DFT results

Task: estimate the r2SCAN meta-GGA result for monoclinic CuF5Sn (space group C2/c, No. 15).
Answer: volume 14.8 Å³ per atom

Task: estimate the r2SCAN meta-GGA result for monoclinic AuZn13 (space group C2/m, No. 12).
Answer: volume 14.8 Å³ per atom

Q: What does r2SCAN meta-GGA give for PtPaO5 (space group C2/c)?
A: The volume is 13.8 Å³ per atom.

Q: What does r2SCAN meta-GGA give for orthorhombic Cu10Ga34Ta7 (space group Cmmm, No. 65)?
A: The volume is 15.9 Å³ per atom.